Computed values

Formula & Case & Theory & Remark & net reaction energy of the Cl impact, relaxed slab with Cl and all ejecta at rest, against the untouched slab and free projectile [eV] \\
\hline
clean (100) surface of silicon with buckled dimers in a p(2×2) arrangement & one impact of a neutral 25 eV Cl atom, 0 K slab, normal-incidence trajectory whose line lies 1.79 Å from one Si at the top and 0.84 Å from another Si 1.4 Å under the top & PBEsol on r2SCAN geometries & not checked against measurements; not converged with the k-mesh; one trajectory, not a mean; too near zero to tell its sign & -0.88 \\